Calculated properties

| crystal | space group | case | experiment | functional | remark | result |
|---|---|---|---|---|---|---|
| rhombohedral CaBi₂ZrO₆ | R3 | under 4.5 GPa pressure | - | DFT (PBEsol) | - | theoretical smallest direct gap 3.190 eV |
| orthorhombic Ba₂Zn₄Bi₃P | C222 | - | - | PET-MAD-S 1.6 (machine-learned potential) | doubtful: it relaxed to a cell whose proportions differ from the given one's by over 8%; without LO-TO splitting | ω_max(Γ) 212 cm⁻¹ |
| trigonal BaMgAu₂Zn₂ | P3̄m1 | - | - | MGGAC | - | density of electronic states g(E) within roughly 0.2 eV on either side of the Fermi level 0.502 states/eV per atom |
| hexagonal vanadium phosphide (VP) | P6̄m2 | - | VP (P63/mmc): formation enthalpy = -255.2 kJ/mol (298 K, relative to red phosphorus) | RPA@r²SCAN | - | formation energy per atom -0.82 eV per atom |
| BrCl | Cmcm | - | - | PBEsol+D4 | doubtful: it relaxed to a cell whose proportions differ from the given one's by over 8% | frequency of the lowest Γ-point optical mode (negative values denote imaginary frequencies) 45.92 cm⁻¹ |
| cubic Pt₆GaSb | Fm3̄m | - | - | DFT (PBEsol) | - | formation energy per atom -0.31 eV per atom |
| tetragonal Pt₂AgAu₅ | I4/mmm | - | - | DFT (PBEsol) | without LO-TO splitting | ω_max(Γ) 179 cm⁻¹ |
| tetragonal TiTa₂W₃ | P4/mmm | - | - | r2SCAN meta-GGA | - | ρ0 × λ (∥ c) 7.039 10⁻¹⁶ Ω m² |